First-principles data

## PtSeTe (P2₁/m), (010) surface, 5.9 Å film
r2SCAN results
density of states within about 0.2 eV of the Fermi level: 0.433 states/eV per atom

## PdTaF6 (C2/m)
vdW-DF3-opt2 results
remark: doubtful: the average over energy may be far from the value at the Fermi level itself, and can even change the other way
density of states within about 0.2 eV of the Fermi level: 0.711 states/eV per atom

## Y3ZnGa3Ge2 (P-62m), (10-10) surface, 18.3 Å film
WC results
density of states within about 0.2 eV of the Fermi level: 0.381 states/eV per atom

## As₂SSc₃ (Immm), (001) surface, 11.3 Å film
r²SCAN+rVV10 results
density of states within about 0.2 eV of the Fermi level: 0.443 states/eV per atom

## Al₂CuNi (Fm3̄m), (110) surface, 8.2 Å film
r2SCAN results
density of states within about 0.2 eV of the Fermi level: 0.431 states/eV per atom

## Al₄Ni₃Pt (I4/mmm), (100) surface, 4.1 Å film
r2SCAN results
density of states within about 0.2 eV of the Fermi level: 0.614 states/eV per atom

## Nb₂S₅SeW (Cm)
rVV10 results
density of states within about 0.2 eV of the Fermi level: 0.680 states/eV per atom
shear modulus (Hill average): 29.44 GPa
Young's modulus (Hill average): 74.37 GPa
Poisson's ratio (Hill average): 0.263

## GaTiZnZr (I4̄m2), (100) surface, 4.1 Å film
PBEsol results
density of states within about 0.2 eV of the Fermi level: 1.929 states/eV per atom